DFT results

MgZnO2 (P-3m1) (+0.5% uniaxial strain along [0001]) was studied in PET-OMat-S (machine-learned potential), where its total energy per atom referenced to zero strain equals 0.196 meV per atom and its uniaxial stress (tension positive) equals 1.291 GPa.
rock salt zinc monoxide (+1.5% uniaxial strain along [001]) was studied in r²SCAN, where its total energy per atom referenced to zero strain equals 0.899 meV per atom and its uniaxial stress (tension positive) equals 1.933 GPa.